surface reaction Ta(HF)NF2* → TaNF2* + HF* on the N termination of ε-phase TaN(10-11) by harmonic transition-state theory on rev-vdW-DF2 (remark: this method missed its lab check on barriers; freeing the products takes more than this barrier; a reactant or product has no intact minimum; further bonds break past the saddle) -> log10(kf/s⁻¹) at 200 °C 11.9, log10(kf/s⁻¹) at 300 °C 12.1, log10(kf/s⁻¹) at 400 °C 12.2
CCCHCC* dissociation into CHCC* + C2* on ScSi(010) with a mixed Sc/Si termination (c < a < b) by harmonic transition-state theory on RPBE//rev-vdW-DF2 -> log10(kf/s⁻¹) at 200 °C -0.4, log10(kf/s⁻¹) at 300 °C 2.0, log10(kf/s⁻¹) at 400 °C 3.7
MoOCl4* dissociation to MoOCl3* + Cl* at the (321) surface of molybdenum by harmonic transition-state theory on r²SCAN+rVV10//rev-vdW-DF2 (remark: the same calculation in rev-vdW-DF2 missed its lab check on barriers; it probably has a faster way to split; further bonds break past the saddle) -> log10(kf/s⁻¹) at 200 °C 12.2, log10(kf/s⁻¹) at 300 °C 12.3, log10(kf/s⁻¹) at 400 °C 12.4, log10 kb (s⁻¹ per site, unit coverages) at 300 °C -3.6, log₁₀ of the surface reaction probability per collision from the gas phase at 300 °C 0.0
reaction Al(CH3CH(CH2)CH3)(Cp)* → Al(Cp)* + CH3CH(CH2)CH3* on Al-terminated Al3Ta(110) by harmonic transition-state theory on RPBE//rev-vdW-DF2 (remark: an earlier saddle may be higher) -> log10(kf/s⁻¹) at 200 °C 8.0, log10(kf/s⁻¹) at 300 °C 8.9, log10(kf/s⁻¹) at 400 °C 9.6, log10 kb (s⁻¹ per site, unit coverages) at 300 °C 8.4
reaction cyclo[C(CH3)N(CH3)SiN(CH3)]* → SiN(C(CH3)(NCH3))(CH3)* on Ru(10-11) by harmonic transition-state theory on r²SCAN+rVV10//rev-vdW-DF2 (remark: the same calculation in rev-vdW-DF2 missed its lab check on barriers) -> log10(kf/s⁻¹) at 200 °C 11.3, log10(kf/s⁻¹) at 300 °C 11.6, log10(kf/s⁻¹) at 400 °C 11.8, log10 of the reverse rate constant in s⁻¹ at 300 °C 4.8
reaction Ni(Cp)* → Ni* + (Cp)* on Al/Ni-terminated NiAl(110) by harmonic transition-state theory on r²SCAN+rVV10//rev-vdW-DF2 (remark: the same calculation in rev-vdW-DF2 missed its lab check on barriers) -> log10(kf/s⁻¹) at 200 °C -7.4, log10(kf/s⁻¹) at 300 °C -3.9, log10(kf/s⁻¹) at 400 °C -1.4, log10 kb (s⁻¹ per site, unit coverages) at 300 °C 9.2
CH2C(CH2)OH* dissociation to CH2C(CH)OH* + H* at the (111) surface of iridium by harmonic transition-state theory on RPBE//rev-vdW-DF2 -> log10(kf/s⁻¹) at 200 °C 7.5, log10(kf/s⁻¹) at 300 °C 8.4, log10(kf/s⁻¹) at 400 °C 9.1, log10 kb (s⁻¹ per site, unit coverages) at 300 °C 7.0
reaction tmm* → CH2C(CH)CH2* + H* on Si-terminated tetragonal WSi2(112), tmm: trimethylenemethane by harmonic transition-state theory on RPBE//rev-vdW-DF2 -> log10(kf/s⁻¹) at 200 °C -1.2, log10(kf/s⁻¹) at 300 °C 1.2, log10(kf/s⁻¹) at 400 °C 3.0, log10 kb (s⁻¹ per site, unit coverages) at 300 °C 3.8
the reaction CH2NH* → CHNH* + H* on Al/Ir-terminated IrAl(110) by harmonic transition-state theory on RPBE//rev-vdW-DF2 -> log10(kf/s⁻¹) at 200 °C 8.4, log10(kf/s⁻¹) at 300 °C 9.2, log10(kf/s⁻¹) at 400 °C 9.8, log10 kb (s⁻¹ per site, unit coverages) at 300 °C 4.7, log₁₀ of the surface reaction probability per collision from the gas phase at 300 °C -2.2
reaction RhCp(CO)2* → Rh(cyclo[CCHCHCHCH])(CO)2* + H* on Si-terminated MnP-type RhSi(011) (axes b < a < c) by harmonic transition-state theory on optB88-vdW//rev-vdW-DF2 (remark: the same calculation in rev-vdW-DF2 missed its lab check on barriers) -> log10(kf/s⁻¹) at 200 °C -1.6, log10(kf/s⁻¹) at 300 °C 0.9, log10(kf/s⁻¹) at 400 °C 2.7, log10 kb (s⁻¹ per site, unit coverages) at 300 °C -2.5, log₁₀ of the surface reaction probability per collision from the gas phase at 300 °C -0.4
dissociation of adsorbed Ru(PF3)3 into adsorbed Ru(PF3)2 and PF3 on the Al-terminated RuAl(100) surface by harmonic transition-state theory on RPBE//rev-vdW-DF2 (remark: the barrier may be too low, as DFT didn't follow the whole path) -> log10(kf/s⁻¹) at 200 °C 0.9, log10(kf/s⁻¹) at 300 °C 3.2, log10(kf/s⁻¹) at 400 °C 4.8
Mo(NH)Cl4* dissociation to Mo(NH)Cl3* and Cl* on the Mo/N termination of β-Mo2N(001) by harmonic transition-state theory on RPBE//rev-vdW-DF2 -> log10(kf/s⁻¹) at 200 °C 11.0, log10(kf/s⁻¹) at 300 °C 11.3, log10(kf/s⁻¹) at 400 °C 11.6
reaction Mo((CH3)3CN)(N(CH3)2)2* → Mo((CH3)3CN)(N(CH3)2)* + N(CH3)2* on Si-terminated Mo3Si(110) by harmonic transition-state theory on r²SCAN+rVV10//rev-vdW-DF2 (remark: the same calculation in rev-vdW-DF2 missed its lab check on barriers) -> log10(kf/s⁻¹) at 200 °C 9.3, log10(kf/s⁻¹) at 300 °C 9.9, log10(kf/s⁻¹) at 400 °C 10.4, log10 kb (s⁻¹ per site, unit coverages) at 300 °C 3.9
AlHCl2* dissociation to AlHCl* + Cl* at the (111) surface of rhodium by harmonic transition-state theory on RPBE//rev-vdW-DF2 -> log10(kf/s⁻¹) at 200 °C 9.8, log10(kf/s⁻¹) at 300 °C 10.3, log10(kf/s⁻¹) at 400 °C 10.6, log₁₀ of the surface reaction probability per collision from the gas phase at 300 °C 0.0
WF6 + B → WF5 + BF reaction with all species adsorbed on W(110) by harmonic transition-state theory on rev-vdW-DF2 (remark: this method missed its lab check on barriers; an adsorbed state has a lower form, perhaps behind a barrier; DFT didn't follow the whole path) -> 200 °C forward rate constant per site at unit coverages, log10(k/s⁻¹) 5.8, 300 °C forward rate constant per site at unit coverages, log10(k/s⁻¹) 6.9, 400 °C forward rate constant per site at unit coverages, log10(k/s⁻¹) 7.7
surface reaction CH2CCH* → CHCCH* + H* on the Si-terminated PtSi(011) surface (axes b < a < c) by harmonic transition-state theory on optB88-vdW//rev-vdW-DF2 (remark: the same calculation in rev-vdW-DF2 missed its lab check on barriers) -> log10(kf/s⁻¹) at 200 °C 3.4, log10(kf/s⁻¹) at 300 °C 5.1, log10(kf/s⁻¹) at 400 °C 6.3, log10 kb (s⁻¹ per site, unit coverages) at 300 °C 0.2
loss of one H atom from adsorbed CH3NCH2 to the Hf/N-terminated HfN(100) surface, leaving CH2NCH2* and H* by harmonic transition-state theory on r²SCAN+rVV10//rev-vdW-DF2 (remark: the same calculation in rev-vdW-DF2 missed its lab check on barriers; the program warned about an electronic state) -> log10(kf/s⁻¹) at 200 °C 7.3, log10(kf/s⁻¹) at 300 °C 8.2, log10(kf/s⁻¹) at 400 °C 8.8, log10 kb (s⁻¹ per site, unit coverages) at 300 °C 10.1, log₁₀ of the surface reaction probability per collision from the gas phase at 300 °C 0.0
HCl* → Cl* + H* on Al-terminated γ-TiAl(110) by harmonic transition-state theory on optB88-vdW//rev-vdW-DF2 (remark: the same calculation in rev-vdW-DF2 missed its lab check on barriers) -> log10(kf/s⁻¹) at 200 °C 11.6, log10(kf/s⁻¹) at 300 °C 11.7, log10(kf/s⁻¹) at 400 °C 11.7, log10 kb (s⁻¹ per site, unit coverages) at 300 °C -1.7, log₁₀ of the surface reaction probability per collision from the gas phase at 300 °C -0.3
splitting of CHCC* into CH* + C2* on the mixed aluminum/rhodium-terminated RhAl(110) surface by harmonic transition-state theory on RPBE//rev-vdW-DF2 -> log10(kf/s⁻¹) at 200 °C -0.8, log10(kf/s⁻¹) at 300 °C 1.6, log10(kf/s⁻¹) at 400 °C 3.3, log10 kb (s⁻¹ per site, unit coverages) at 300 °C 3.9
step with initial state cyclo[CH(O)CHCHCHCH]* and final state CHCHCHCHCHO* on Ni (111) by harmonic transition-state theory on r²SCAN+rVV10//rev-vdW-DF2 (remark: the same calculation in rev-vdW-DF2 missed its lab check on barriers) -> log10(kf/s⁻¹) at 200 °C 8.7, log10(kf/s⁻¹) at 300 °C 9.5, log10(kf/s⁻¹) at 400 °C 10.1, log10 of the reverse rate constant in s⁻¹ at 300 °C 5.6
reaction AlH(Cp)* → Al(Cp)* + H* on Al/Co-terminated CoAl(110) by harmonic transition-state theory on r²SCAN+rVV10//rev-vdW-DF2 (remark: the same calculation in rev-vdW-DF2 missed its lab check on barriers; the slab's lower magnetic state isn't used) -> log10(kf/s⁻¹) at 200 °C 12.8, log10(kf/s⁻¹) at 300 °C 12.8, log10(kf/s⁻¹) at 400 °C 12.8, log10 kb (s⁻¹ per site, unit coverages) at 300 °C 9.1
reaction TiBr4* + SiCl3* → TiBr3* + SiBrCl3* on Si-terminated C49-TiSi2(021) (axes a < c < b) by harmonic transition-state theory on r²SCAN+rVV10//rev-vdW-DF2 (remark: the same calculation in rev-vdW-DF2 missed its lab check on barriers; the path may rise further; only an estimate, as no saddle converged; further bonds break past the saddle) -> 200 °C forward rate constant per site at unit coverages, log10(k/s⁻¹) 12.7, 300 °C forward rate constant per site at unit coverages, log10(k/s⁻¹) 12.6, 400 °C forward rate constant per site at unit coverages, log10(k/s⁻¹) 12.5
the reaction N(CH3)3* → CH3N(CH2)CH3* + H* on Al-terminated Al3Ti(110) by harmonic transition-state theory on RPBE//rev-vdW-DF2 -> log10(kf/s⁻¹) at 200 °C -3.8, log10(kf/s⁻¹) at 300 °C -0.9, log10(kf/s⁻¹) at 400 °C 1.2, log₁₀ of the surface reaction probability per collision from the gas phase at 300 °C -15.9
SiCHCH2(a) → CH2CH(a) + Si(a) on the Al-terminated (001) face of θ-CuAl2 by harmonic transition-state theory on optB88-vdW//rev-vdW-DF2 (remark: the same calculation in rev-vdW-DF2 missed its lab check on barriers; the surface itself rearranges) -> log10(kf/s⁻¹) at 200 °C 7.3, log10(kf/s⁻¹) at 300 °C 8.3, log10(kf/s⁻¹) at 400 °C 9.1, log10 kb (s⁻¹ per site, unit coverages) at 300 °C 0.6
reaction Ta((CH3)3CN)(N(CH3)2)2* → Ta((CH3)3CN)(N(CH3)2)* + N(CH3)2* on Si-terminated TaSi2(10-12) by harmonic transition-state theory on rev-vdW-DF2 (remark: this method missed its lab check on barriers; the barrier may be too low, as DFT didn't follow the whole path) -> log10(kf/s⁻¹) at 200 °C 12.3, log10(kf/s⁻¹) at 300 °C 12.3, log10(kf/s⁻¹) at 400 °C 12.4, log10 kb (s⁻¹ per site, unit coverages) at 300 °C 6.2
the reaction chain-C6* → CCCC* + C2* on Si-terminated NiSi2(111), chain-C6: a chain of bare carbon atoms by harmonic transition-state theory on optB88-vdW//rev-vdW-DF2 (remark: the same calculation in rev-vdW-DF2 missed its lab check on barriers; the surface itself rearranges) -> log10(kf/s⁻¹) at 200 °C -5.9, log10(kf/s⁻¹) at 300 °C -2.4, log10(kf/s⁻¹) at 400 °C 0.1, log10 kb (s⁻¹ per site, unit coverages) at 300 °C 7.3
OCHNCHC(O)O* dissociation to OCHNCHCO* + O* at the (111) surface of copper by harmonic transition-state theory on RPBE//rev-vdW-DF2 -> log10(kf/s⁻¹) at 200 °C 4.7, log10(kf/s⁻¹) at 300 °C 6.2, log10(kf/s⁻¹) at 400 °C 7.3, log10 kb (s⁻¹ per site, unit coverages) at 300 °C 11.7
the reaction SiBr2CH3* → CH3* + SiBr2* on Si-terminated tetragonal MoSi2(112) by harmonic transition-state theory on optB88-vdW//rev-vdW-DF2 (remark: the same calculation in rev-vdW-DF2 missed its lab check on barriers) -> log10(kf/s⁻¹) at 200 °C -5.7, log10(kf/s⁻¹) at 300 °C -2.4, log10(kf/s⁻¹) at 400 °C -0.2, log10 kb (s⁻¹ per site, unit coverages) at 300 °C -3.5
the reaction SiCl3CH3* → CH3* + SiCl3* on Si-terminated NbSi2(10-12) by harmonic transition-state theory on r²SCAN+rVV10//rev-vdW-DF2 (remark: the same calculation in rev-vdW-DF2 missed its lab check on barriers; a lower path, on which other bonds change too, may exist; only an estimate, as no saddle converged) -> log10(kf/s⁻¹) at 200 °C -5.6, log10(kf/s⁻¹) at 300 °C -2.6, log10(kf/s⁻¹) at 400 °C -0.5, log10 kb (s⁻¹ per site, unit coverages) at 300 °C -6.9, log₁₀ of the surface reaction probability per collision from the gas phase at 300 °C -15.3